Simulation summary

Crystal, Symmetry, Case, Functional, Remark, Result
(110) Ca5Ga2Sb6 surface, "Pbam, no. 55", terminated by Ga over Sb, r²SCAN+rVV10, -, displacement of surface gallium atoms away from the middle of the slab -0.52 Å
BaZrN2, "P4/nmm, no. 129", "Zr vacancy (V_{Zr}), in the growth environment that most promotes this defect", r²SCAN with HSE06 band edges, further charges may be stable, defect formation energy at mid-gap 5.22 eV
calcium indium sulfide, "Cccm, no. 66", In-on-Ca antisite defect (In_{Ca}), r²SCAN with HSE06 band edges, -, number of unpaired electrons in the +1 charge state 0.00; number of unpaired electrons in the 0 charge state 1; number of unpaired electrons in the -1 charge state 0.00
ceria (cerium(IV) oxide), -, "neutral O vacancy (V_{O}), μ_O at the O-rich limit", r²SCAN, -, defect formation energy 3.21 eV